DFT-r2SCAN run on cubic Ge6Os7Yb4 [Im-3m, no. 229] finished: average partial charge on ytterbium by Bader partitioning = 1.49 e, average partial charge on osmium by Bader partitioning = -0.69 e, average partial charge on germanium by Bader partitioning = -0.19 e
r2SCAN+U run on triclinic Ag2As4Ba4Mn2O17 [P1, no. 1] finished: energy above the convex hull = 47 meV/atom, volumetric mass density = 5.44 g/cm3
DFT-HSE06 run on trigonal As4GeSe7 [P-3m1, no. 164] finished: calculated minimum direct energy gap = 0.74 eV, calculated SOC-corrected band gap = 0.69 eV
r2SCAN+rVV10 run on EuZrI6 [C2/c] finished: absolute local spin moment on Eu including SOC = 6.78 Bohr magnetons, total spin magnetization with SOC = 6.98 μB per formula unit
DFT-r2SCAN run on monoclinic Mn2Te3 [P21/m, no. 11] finished: DOS at E_F with SOC = 0.44 per eV per atom
r2SCAN+rVV10 run on monoclinic BaPbS4Si [P21/m, no. 11] finished: mean Bader atomic volume of barium = 26.9 Å^3, mean Bader atomic volume of lead = 23.8 Å^3, mean Bader atomic volume of silicon = 5.4 Å^3, mean Bader atomic volume of sulfur = 30.4 Å^3
DFT-r2SCAN run on tetragonal Ta2VW5 [I4/mmm, no. 139] finished: g(E_F) = 0.47 per eV per atom
DFT-r2SCAN run on monoclinic BaO5SiTi [C2/c, no. 15] finished: conduction-band effective mass along c = 0.78 m_e, electron effective mass perpendicular to the bc plane = 21 m_e, b-axis electron effective mass = 21 m_e
DFT-r2SCAN run on tetragonal Ge4La2Pt3Sc [P-4m2, no. 115] finished: ΔE_f = -1.06 eV atom⁻¹
DFT-r2SCAN run on hexagonal B2Co3Sm [P6/mmm, no. 191] finished: avg. Im ε_inter for λ from 800 to 2500 nm = 35
DFT-r2SCAN run on tetragonal CuFeSc2 [P4/mmm, no. 123] finished: net spin moment = 0.32 μB per atom
DFT-r2SCAN run on tetragonal HfMoPtZr [P4mm, no. 99] finished: average partial charge on hafnium by Bader partitioning = 1.39 e, average partial charge on zirconium by Bader partitioning = 1.38 e, average partial charge on molybdenum by Bader partitioning = -1.05 e, average partial charge on platinum by Bader partitioning = -1.72 e
DFT-r2SCAN run on Cu3VSe4 [P-43m] finished: K_0 = 40 GPa
DFT-r2SCAN run on K2UO2S2 [C2/m] finished: hole effective mass at 4° from the c axis = 2.8 m_e, hole eff. mass (b direction) = 7.0 m_e, hole effective mass at 4° from the normal to the bc plane = 13 m_e
r2SCAN+rVV10 run on orthorhombic As4BrNaO6 [Pnma, no. 62] finished: energy above the convex hull = 0.0 meV/atom, atomisation energy per atom = 4.06 eV atom⁻¹, volumetric mass density = 4.24 g/cm3
r2SCAN+rVV10 run on monoclinic K3Te6TlU2 [C2/m, no. 12] finished: ΔE_f = -1.07 eV atom⁻¹
DFT-r2SCAN run on orthorhombic KO13P4Ta [P212121, no. 19] finished: energy separation between the two highest valence bands = 0.00 eV
DFT-r2SCAN run on tetragonal GaOSc2Zr [P4/mmm, no. 123] finished: magnitude of the Zr quadrupole coupling constant = 9.95 MHz, Zr NQR frequency ν_NQR (highest line) = 2.99 MHz, EFG V_zz (Ga) = 2.30 ×10²¹ V/m², asymmetry parameter η of the Ga EFG tensor = 0.00, magnitude of the Ga quadrupole coupling constant = 9.52 MHz, Ga NQR frequency ν_NQR (highest line) = 4.76 MHz
DFT-r2SCAN run on tetragonal Co4Ga8La [I4/mmm, no. 139] finished: first-neighbor distance r(Co–Co) = 2.53 Å, shortest Co–Ga distance = 2.54 Å, shortest La–Ga distance = 3.04 Å
DFT-r2SCAN run on Th5Pb3 [P63/mcm] finished: reflectance (λ = 450 nm) = 53 %, reflectance (λ = 550 nm) = 56 %, reflectance (λ = 633 nm) = 56 %, reflectance (λ = 650 nm) = 56 %
DFT-r2SCAN run on hexagonal BHf9Re4 [P63/mmc, no. 194] finished: EFG V_zz (B) = -0.79 ×10²¹ V/m², asymmetry parameter η of the B EFG tensor = 0.00, magnitude of the B quadrupole coupling constant = 0.777 MHz, B NQR frequency ν_NQR (highest line) = 0.389 MHz
r2SCAN+rVV10 run on trigonal Se2Y3 [P-3m1, no. 164] finished: average partial charge on yttrium by Bader partitioning = 1.10 e, average partial charge on selenium by Bader partitioning = -1.66 e
DFT-r2SCAN run on rhombohedral barium hexafluorostannate [R-3m, no. 166] finished: shortest Sn–F distance = 1.97 Å, shortest Ba–F distance = 2.79 Å
r2SCAN+U run on BaFe2(PO4)2 [P1] finished: K_0 = 75 GPa
r2SCAN shifted to the HSE06 gap + spin-orbit coupling run on Sn5TeSe4 [I4] finished: ordinary refractive index at 589 nm = 5.18, n_c(589 nm) = 4.27
DFT-r2SCAN run on monoclinic CoFeSn2 [P2/m, no. 10] finished: maximum local spin magnetic moment μ_spin within a sphere = 2.83 Bohr magnetons
r2SCAN+rVV10 run on Cu3Ga3Te4Se2 [C2] finished: effective mass m_n* for electrons 28° away from [10−1] = 0.086 m_e, electron effective mass at 37° from the normal to the ab plane = 0.095 m_e, b-axis electron effective mass = 0.097 m_e
DFT-r2SCAN run on monoclinic C3Si3Ta2Y4 [C2/c, no. 15] finished: DOS at E_F with SOC = 0.38 per eV per atom, atomization energy per atom with SOC = 6.37 eV atom⁻¹
r2SCAN+rVV10 run on monoclinic AcRb3Sm2Te6 [C2/m, no. 12] finished: electron density-of-states effective mass = 1.2 m_e, N_c at 300 K = 3.3e+19 per cm³, CB1–CB2 separation = 0.24 eV, m_h = 0.65 m_e, density of states effective mass of holes = 1.2 m_e, N_v at 300 K = 3.2e+19 per cm³
DFT-r2SCAN run on tetragonal Au4CuMg5 [P4/mmm, no. 123] finished: shortest Mg–Cu distance = 2.75 Å, shortest Mg–Au distance = 2.80 Å
DFT-r2SCAN run on RhAs2 [P21/c] finished: ratio of bulk to shear moduli (K/G) = 1.60, compressional wave velocity = 5.80 km s⁻¹, transverse speed of sound = 3.38 km s⁻¹, mean sound speed = 3.75 km s⁻¹, Debye temp. = 430 K, κ_L,min = 1.0 W/mK
DFT-r2SCAN run on cubic NNi2Ta4 [Fd-3m, no. 227] finished: interband part of Im ε(ω) at a photon energy of 0.5 eV = 47, interband part of Im ε(ω) at a photon energy of 0.75 eV = 47, interband part of Im ε(ω) at a photon energy of 1 eV = 40, interband part of Im ε(ω) at a photon energy of 1.25 eV = 31, interband part of Im ε(ω) at a photon energy of 1.5 eV = 25, interband part of Im ε(ω) at a photon energy of 2 eV = 24